{"formula": "Cd2Hg2Te3S", "sg": "P1", "case": "-1% uniaxial strain along [001]", "xc": "PET-OMAD-S (machine-learned potential)", "total energy per atom referenced to zero strain [meV atom⁻¹]": 0.189, "σ (uniaxial, tension positive) [GPa]": -0.186}